Calculated properties

Y6Ru4ZnCd (space group P4/mmm), superlattice, 2/2 stacking
functional: DFT-PBEsol
remark: doubtful: differences from other cells or methods may come from unequal k-meshes, smearings or other settings
N(E) within ~0.4 eV of E_F: 0.626 states/eV per atom

VZnAlGa (space group I-4m2), superlattice, 1/1 stacking
functional: WC
N(E) within ~0.4 eV of E_F: 0.600 states/eV per atom

Hf2Ru (space group P4/mmm)
functional: rSCAN
N(E) within ~0.4 eV of E_F: 0.679 states/eV per atom

FePdNi4 (space group P-3m1), superlattice, 1/1 stacking
functional: DFT-PBEsol
N(E) within ~0.4 eV of E_F: 1.359 states/eV per atom
spin polarization near E_F: -54.31 %
largest on-site spin moment: 2.551 μ_B

IrCoGe (space group P4/nmm)
functional: DFT-PBEsol
N(E) within ~0.4 eV of E_F: 1.104 states/eV per atom
spin polarization near E_F: -28.68 %
largest on-site spin moment: 0.843 μ_B

ordered Ta0.5Nb0.5S2 (space group P-3m1), superlattice, 2/2 stacking
functional: DFT (LDA)
N(E) within ~0.4 eV of E_F: 0.460 states/eV per atom

Sc4Au2TlCd (space group P4/mmm), superlattice, 1/1 stacking
functional: r2SCAN+SOC
N(E) within ~0.4 eV of E_F: 0.790 states/eV per atom

alpha′-Ag3In (space group Pm-3m)
functional: DFT-r2SCAN
N(E) within ~0.4 eV of E_F: 0.289 states/eV per atom

Cr4CoRh (space group F-43m), superlattice, 1/1 stacking
functional: HISS
N(E) within ~0.4 eV of E_F: 0.472 states/eV per atom

La2NiPtGe4 (space group C2/m), superlattice, 2/2 stacking
functional: DFT-r2SCAN
N(E) within ~0.4 eV of E_F: 0.406 states/eV per atom

CoNi3Se2S2 (space group Cmm2), 1 + 1 superlattice
functional: WC
N(E) within ~0.4 eV of E_F: 0.822 states/eV per atom
spin polarization near E_F: 8.30 %
largest on-site spin moment: 0.938 μ_B

Mo4AlRuN2 (space group P-6m2), superlattice, 1/1 stacking
functional: SCAN
N(E) within ~0.4 eV of E_F: 0.644 states/eV per atom

Y2PdAg (space group Fm-3m)
functional: TM
N(E) within ~0.4 eV of E_F: 0.738 states/eV per atom

Ti2CdAu (space group Pmm2), superlattice, 3/3 stacking
functional: DFT-r2SCAN
N(E) within ~0.4 eV of E_F: 0.708 states/eV per atom

Nb2C (space group P-3m1)
functional: SCAN+rVV10
N(E) within ~0.4 eV of E_F: 0.420 states/eV per atom

Cu5Sn (space group R32)
functional: DFT-HSE06
N(E) within ~0.4 eV of E_F: 0.238 states/eV per atom

Ca2Pt2Zn (space group Immm)
functional: TM
N(E) within ~0.4 eV of E_F: 0.390 states/eV per atom

VMoSe2Te2 (space group P3m1)
functional: r2SCAN+rVV10
N(E) within ~0.4 eV of E_F: 0.283 states/eV per atom
spin polarization near E_F: 20.51 %
largest on-site spin moment: 1.267 μ_B

Mn2CoNiSi2 (space group P21/c), superlattice, 2/2 stacking
functional: DFT-r2SCAN
N(E) within ~0.4 eV of E_F: 0.437 states/eV per atom
spin polarization near E_F: -41.61 %
largest on-site spin moment: 3.383 μ_B

CdTi2C (space group R-3m)
functional: DFT-PBEsol
N(E) within ~0.4 eV of E_F: 0.526 states/eV per atom

TaSeS (space group P3m1), superlattice, 3/3 stacking
functional: r2SCAN+D3(BJ)
N(E) within ~0.4 eV of E_F: 0.621 states/eV per atom

Co2Ag (space group I4/mmm)
functional: AM05
N(E) within ~0.4 eV of E_F: 0.920 states/eV per atom
spin polarization near E_F: -60.06 %
largest on-site spin moment: 1.594 μ_B

ZrSi2 (space group Cmcm)
functional: LAK
N(E) within ~0.4 eV of E_F: 0.248 states/eV per atom

LaPtGe2 (space group Cmcm)
functional: DFT-r2SCAN
N(E) within ~0.4 eV of E_F: 0.355 states/eV per atom